formula & symmetry & method & atomic volume [Å³ per atom] \\
\hline
RhSiZr & Pnma, no. 62 & r2SCAN & 16 \\
Hf₂Zn & I4/mmm, no. 139 & r2SCAN & 19 \\
GeTe₄U & Cmc2₁, no. 36 & r2SCAN & 34 \\
Sr6PbO8 & Fm-3m & HSE06 & 18 \\
HgTeSe2 & C2/m & HSE06+D3 & 26 \\
Cd₂K₃O₆Sb & C2/m, no. 12 & r2SCAN & 15 \\
Se₄SnTl₄ & P2₁/c, no. 14 & r2SCAN+rVV10 & 31 \\
Sn2MoO5 & P21/c & r2SCAN+rVV10 & 16 \\